DFT results

| Compound | Symmetry | Functional | Result |
|---|---|---|---|
| Y2NiMg | P4/mmm | LDA | formation enthalpy -0.25 eV per atom |
| TaZn5 | P-62m | N12 | mean density of states in a window of roughly ±0.2 eV centred on E_F 0.574 states/eV per atom |
| Sn2S3Se | No. 164 | HSE06+D3(BJ) | computed band gap 1.91 eV |
| BaPbTe2 | R-3m | r²SCAN | elastic stiffness constant C13 28.70 GPa; elastic stiffness constant C33 54.23 GPa; elastic stiffness constant C44 30.86 GPa; Poisson's ratio (Hill) 0.268; longitudinal sound velocity v_l (polycrystalline) 3.147 km/s; isotropic aggregate V_S 1.771 km/s |
| YOs2Al2B | No. 123 | BLYP | volume 16.7 Å³ per atom |
| RbCs2OCl | No. 127 | MACE-MPA-0+D3(BJ) (machine-learned potential) | Hill shear modulus 8.32 GPa; Young's modulus E in the Hill approximation 21.77 GPa; elastic stiffness constant C11 25.30 GPa; elastic stiffness constant C12 13.36 GPa; elastic stiffness constant C13 14.71 GPa; elastic stiffness constant C33 36.87 GPa |
| Ga5P2AsSb2 | No. 160 | HSE06 | computed smallest valence-to-conduction band gap at the same k-point 0.279 eV |
| PbGe4SeTe4 | No. 139 | PET-MAD-S 1.6 (machine-learned potential) | formation enthalpy -0.13 eV per atom |